Calculated properties

1. Ag2HPO4 in P3_112: r2SCAN+rVV10 ΔE_f -1.38 eV/atom